{"compound": "RuPt2Au(11-20) surface", "space_group": "R-3m, No. 166", "system": "6.9 Å thick film", "method": "GGA-PBEsol", "computed energy band gap [eV]": 0.0}